Q: What does DFT (PBE) give for hexagonal barium titanium oxide (P6_3/mmc, hexagonal) (under uniaxial strain of -2% in the [1-100] direction)?
A: The lowest Γ-point phonon frequency excluding acoustic modes (imaginary reported as negative) is -157.9 cm^-1.

Q: What does DFT (PBEsol) give for MgSnN2 (P3m1) (at 8 GPa)?
A: The lowest Γ-point phonon frequency excluding acoustic modes (imaginary reported as negative) is 119.8 cm^-1.

Task: estimate the SevenNet-0 (machine-learned potential) result for Sr2ZrSnO6 (I4/m, tetragonal).
Answer: lowest Γ-point phonon frequency excluding acoustic modes (imaginary reported as negative) -84.38 cm^-1

Q: What does DFT (PBEsol) give for MgTe3 (P-42_1m, tetragonal)?
A: The lowest Γ-point phonon frequency excluding acoustic modes (imaginary reported as negative) is 30.12 cm^-1.

Task: estimate the DFT (PBE) result for ordered AlP0.5Sb0.5 (R3m, rhombohedral) (-1% biaxial strain parallel to (0001)).
Answer: lowest Γ-point phonon frequency excluding acoustic modes (imaginary reported as negative) 73.66 cm^-1

Task: estimate the SevenNet-l3i5 (machine-learned potential) result for sodium plumbite (Na2PbO2) (C2/c, monoclinic).
Answer: lowest Γ-point phonon frequency excluding acoustic modes (imaginary reported as negative) -97.92 cm^-1

Task: estimate the SevenNet-0 (machine-learned potential) result for LuIn3 (Pm-3m).
Answer: lowest Γ-point phonon frequency excluding acoustic modes (imaginary reported as negative) 54.27 cm^-1

Task: estimate the PET-OMAD-S (machine-learned potential) result for YScInN3 (I4mm, tetragonal) (-1% biaxial strain parallel to (100)).
Answer: lowest Γ-point phonon frequency excluding acoustic modes (imaginary reported as negative) 113.4 cm^-1